Simulation summary

formula & space group & functional & equilibrium crystal shape (ECS) elongation & area fraction of the dominant facet family in the Wulff shape [%] & average surface energy of the equilibrium crystal shape [J/m²] \\
\hline
TlBa₂TaNb₂O₁₀ & Cmcm & DFT-r2SCAN & 1.13 & 74 & 0.30 \\